Computed values

[ωB97X-D3(BJ)] gaseous AsBr⁻, doublet, anion of: arsenic monobromide: arsenic–bromine distance = 2.425 Å
[ωB97X-D3(BJ)] gaseous AsBr3, name: arsenic tribromide: distance from the arsenic centre to a ligand bromine atom = 2.314 Å, bromine–arsenic–bromine angle = 99 °
[ωB97X-D3(BJ)] gaseous AsBr2⁻, singlet, anion of: arsenic dibromide (remark: a ground state's spin is unsure): distance from the arsenic centre to a ligand bromine atom = 2.411 Å, bromine–arsenic–bromine angle = 98 °